Calculated properties

Calculations on MgCd2Te3 (space group Cc) with HSE06 yield a calculated smallest valence-to-conduction band gap at the same k-point of 2.185 eV.

Calculations on B3AlP3As (space group Amm2) with HSE12 yield a calculated smallest valence-to-conduction band gap at the same k-point of 1.125 eV.

With HSE06, we obtain for Sr6Te2S3Se (space group C2) a calculated smallest valence-to-conduction band gap at the same k-point of 3.216 eV.

With HSE06, we obtain for ordered Mg0.75Zn0.25O (space group Pm-3m) a calculated smallest valence-to-conduction band gap at the same k-point of 5.262 eV.

Calculations on SrBi2O4 (space group C2/m) (lattice parameters set to CaBi2O4 values) with HSE06 yield a calculated smallest valence-to-conduction band gap at the same k-point of 3.086 eV.

With PBEsol, we obtain for SrRuCdH6 (space group R3m) a calculated smallest valence-to-conduction band gap at the same k-point of 2.340 eV.

Calculations on TaRuAs (space group F-43m) with B3PW91 yield a calculated smallest valence-to-conduction band gap at the same k-point of 2.131 eV.

Calculations on MgAgAs-type ScAuSn (-3% strain along the [001] axis, no transverse cell relaxation) with HSE06 yield a calculated smallest valence-to-conduction band gap at the same k-point of 1.713 eV.